According to PBEsol, galena (PbS) (-0.75% uniaxial strain along [001]) has an E(ε) − E(0) of 0.683 meV atom⁻¹ and a longitudinal stress in uniaxial tension (+) or compression (−) of -1.150 GPa.
According to PBE, ordered Ga0.8Al0.2As0.8Sb0.2 in Imm2 (-3.6% uniaxial strain along [001]) has an E(ε) − E(0) of 6.695 meV atom⁻¹ and a longitudinal stress in uniaxial tension (+) or compression (−) of -2.291 GPa.
At the SevenNet-0 (machine-learned potential) level, Ag2CuSn in Pm (+1.2% biaxial strain in the (001) plane) shows an E(ε) − E(0) of 0.963 meV atom⁻¹ and a mean in-plane normal stress in the tension-positive convention of 0.721 GPa.
At the PBEsol level, AgCuS in P4/nmm (+3.6% biaxial strain in the (100) plane) shows an E(ε) − E(0) of 12.96 meV atom⁻¹ and a mean in-plane normal stress in the tension-positive convention of 3.591 GPa.
According to CHGNet 0.3.0 (machine-learned potential), HfSiO4 in F-43m (+2% biaxial strain in the (111) plane) has an E(ε) − E(0) of 5.706 meV atom⁻¹ and a mean in-plane normal stress in the tension-positive convention of 2.019 GPa.
At the PET-OMat-S (machine-learned potential) level, perovskite NO2SrTa (+1.5% biaxial strain in the (100) plane) shows an E(ε) − E(0) of 7.227 meV atom⁻¹ and a mean in-plane normal stress in the tension-positive convention of 5.619 GPa.
At the GFN1-xTB (tight binding) level, ordered Ga0.75Al0.25N in P3m1 (+3% biaxial strain in the (0001) plane) shows an E(ε) − E(0) of 14.26 meV atom⁻¹ and a mean in-plane normal stress in the tension-positive convention of 5.621 GPa.
At the MACE-MPA-0 (machine-learned potential) level, ordered W0.5Mo0.5Al5 in P312 (+2% uniaxial strain along [11-20]) shows an E(ε) − E(0) of 3.563 meV atom⁻¹ and a longitudinal stress in uniaxial tension (+) or compression (−) of 3.751 GPa.
According to Tersoff (force field), O2Si in P6_422 (-0.5% uniaxial strain along [11-20]) has an E(ε) − E(0) of 0.096 meV atom⁻¹ and a longitudinal stress in uniaxial tension (+) or compression (−) of -0.429 GPa.
At the PBEsol level, AlAs7In6 in Cm (+1.6% uniaxial strain along [100], other dimensions held) shows an E(ε) − E(0) of 1.849 meV atom⁻¹ and a longitudinal stress in uniaxial tension (+) or compression (−) of 1.344 GPa.
At the PBE level, ordered Ga0.5Al0.5Sb in P-4m2 (-3% biaxial strain in the (001) plane, other dimensions held) shows an E(ε) − E(0) of 20.20 meV atom⁻¹ and a mean in-plane normal stress in the tension-positive convention of -3.767 GPa.
According to PBE+D3(BJ), S7SeSn3Ti in P3m1 (-2.4% uniaxial strain along [1-100]) has an E(ε) − E(0) of 4.513 meV atom⁻¹ and a longitudinal stress in uniaxial tension (+) or compression (−) of -2.718 GPa.
According to MACE-MPA-0 (machine-learned potential), BaO9Sr2Ti3 in Cmmm (-1% biaxial strain in the (001) plane) has an E(ε) − E(0) of 2.713 meV atom⁻¹ and a mean in-plane normal stress in the tension-positive convention of -3.535 GPa.
At the PBEsol level, a sheet of MoSeTe (+1.5% biaxial strain in its plane) shows an E(ε) − E(0) of 5.629 meV atom⁻¹ and a mean in-plane 2D stress (positive = tensile) of 1.899 N/m.
At the PET-OMat-S (machine-learned potential) level, AlBiFe2O6 in R3 (-1.5% uniaxial strain along [0001]) shows an E(ε) − E(0) of 1.331 meV atom⁻¹ and a longitudinal stress in uniaxial tension (+) or compression (−) of -2.510 GPa.
At the LDA level, α-GeTe in R3m (-0.8% biaxial strain in the (0001) plane) shows an E(ε) − E(0) of 1.095 meV atom⁻¹ and a mean in-plane normal stress in the tension-positive convention of -0.865 GPa.
At the PBE+D3(BJ) level, a sheet of Ga2SeS (+3% biaxial strain in its plane) shows an E(ε) − E(0) of 15.27 meV atom⁻¹ and a mean in-plane 2D stress (positive = tensile) of 2.586 N/m.
At the SevenNet-l3i5 (machine-learned potential) level, ordered Zr0.25Ti0.75O2 in Cmmm (+4.5% shear strain between [100] and [010]) shows an E(ε) − E(0) of 2.851 meV atom⁻¹ and a shear component of the stress tensor of 1.804 GPa.
According to r2SCAN, zinc-blende CdTe in F-43m (-1% uniaxial strain along [001]) has an E(ε) − E(0) of 0.318 meV atom⁻¹ and a longitudinal stress in uniaxial tension (+) or compression (−) of -0.228 GPa.
At the r2SCAN level, cubic K2SnCl6 in Fm-3m (+2% uniaxial strain along [111]) shows an E(ε) − E(0) of 0.678 meV atom⁻¹ and a longitudinal stress in uniaxial tension (+) or compression (−) of 0.503 GPa.
According to LDA, Na4SSe in P4/mmm (+2% biaxial strain in the (001) plane, other dimensions held) has an E(ε) − E(0) of 4.123 meV atom⁻¹ and a mean in-plane normal stress in the tension-positive convention of 1.345 GPa.
At the PET-MAD-S 1.6 (machine-learned potential) level, PdPtSi4 in R-3m (+4.5% shear strain between [1-100] and [0001]) shows an E(ε) − E(0) of 1.635 meV atom⁻¹ and a shear component of the stress tensor of 0.822 GPa.
According to MACE-MPA-0 (machine-learned potential), Mg2CeCu9 in P63/mmc (-3% biaxial strain in the (11-20) plane, other dimensions held) has an E(ε) − E(0) of 19.27 meV atom⁻¹ and a mean in-plane normal stress in the tension-positive convention of -7.429 GPa.
At the CHGNet 0.3.0 (machine-learned potential) level, BeSiZr in P6_3/mmc (+1.5% biaxial strain in the (10-10) plane, other dimensions held) shows an E(ε) − E(0) of 5.092 meV atom⁻¹ and a mean in-plane normal stress in the tension-positive convention of 3.795 GPa.